Within r²SCAN, a NaTi2Nb2N5(010) slab in C2/m is found to have a surface energy of 0.99 J/m².

a TlScHf2N2(10-10) slab in P63/mmc was studied in LDA, where its surface energy equals 1.74 J/m².

a CsLa3SnTe3(11-3) slab in P2/m was studied in r2SCAN+rVV10, where its surface energy equals 0.49 J/m².

Within r²SCAN, a Ta3VP4(10-18) slab in P63/mmc is found to have a surface energy of 2.14 J/m².